formula; symmetry; method; energy of formation [eV per atom]; experiment
Mg4ZrN4; P-1; r2SCAN meta-GGA; -1.11; -
Ag2HgS3SeSn; Cm; r2SCAN+rVV10; -0.28; -
LuO24Y15; C2; r2SCAN meta-GGA; -3.87; -
S2TlY; R-3m; r2SCAN+rVV10; -1.74; -
YSc3S6; P21/m; r2SCAN meta-GGA; -2.23; -
Ag2O7P2Pd; C2/c; r2SCAN meta-GGA; -1.54; -
La6O12W; R-3; r2SCAN meta-GGA; -3.50; La6O12W (phase not stated): formation enthalpy = -6412 kJ/mol, or -3.4977 eV/atom
Na2W4O13; C2/m; r2SCAN meta-GGA; -2.33; Na2W4O13 (P-1): formation enthalpy = -4311 kJ/mol
tetragonal CoLa2O4; I4/mmm; r2SCAN+U; -3.02; -
thortveitite-type copper pyroarsenate; -; r2SCAN meta-GGA; -1.10; -
ruthenium tetroxide (RuO4); C2/c; r2SCAN+rVV10; -0.69; formation enthalpy = -240 kJ/mol (monoclinic, 298 K)
orthorhombic copper(II) sulfide; -; r2SCAN meta-GGA; -0.28; CuS (P63/mmc): formation enthalpy = -53.1 kJ/mol (298 K)